DFT results

orthorhombic Zr<sub>6</sub>MnAu (Cmmm, No. 65) / DFT-r2SCAN / volume: 20.5 Å³ per atom